First-principles data

crystal; symmetry; case; lab value; theory; remark; result
InAlPSb; P21/m; -2% biaxial strain in the (001) plane; -; HSE12s; -; volume 22 A^3/atom
chalcopyrite CdGeAs2; -; -; -; PBEsol; -; volume 25 A^3/atom
hafnium oxide HfO2; Pa-3; -; HfO2 (phase not stated): smallest direct gap = 5.9 eV; M06-SX; -; "calculated direct band gap 6.726 eV; median photon energy of the optical transitions 11.43 eV"
CaCu4As2; R-3m; +3.6% shear strain between [11-20] and [1-100]; -; r2SCAN; -; "mean nearest-neighbor separation 2.500 Å; minimum distance from As to its nearest neighbors 2.418 Å; largest As–ligand distance in the first coordination shell 2.464 Å"
molybdenum gallium carbide Mo2Ga2C; P63/mmc; -1.6% uniaxial strain along [0001]; -; r2SCAN; -; volume 14 A^3/atom
intermetallic MnFe3Co2Pt4; Pmm2; -; -; PBEsol; doubtful; "mean density of states in a window of roughly ±0.2 eV centred on E_F 1.058 states/eV per atom; spin polarization around the Fermi energy -44.23 %; maximum local spin moment 2.882 μ_B"
GeSi8C; R3m; -1.5% uniaxial strain along [11-20]; -; SevenNet-l3i5 (machine-learned potential); -; "E_strain 1.288 meV/atom; axial stress under uniaxial loading (tensile positive) -1.446 GPa"
Fe6Si; R-3m; at 5 GPa; -; PBEsol; -; volume 11 A^3/atom
copper vanadium gallium oxide Cu2VGaO4; P-6m2; -; -; r2SCAN; -; volume 11 A^3/atom
intermetallic TiCo7; Fm-3m; -; -; r²SCAN-L; doubtful; "mean density of states in a window of roughly ±0.2 eV centred on E_F 0.968 states/eV per atom; spin polarization around the Fermi energy -64.95 %; maximum local spin moment 1.912 μ_B"
InAl6P6Sb; R3m; -; -; r2SCAN; -; "calculated density 3.100 g/cc; mean nearest-neighbor separation 2.396 Å; unit cell dimension a 3.978 Å; c-axis length 68.52 Å; mean In-site bond distance (CN = 4) 2.510 Å"
iron silicide Fe11Si; Cmmm; no spin; -; PBEsol; -; volume 10 A^3/atom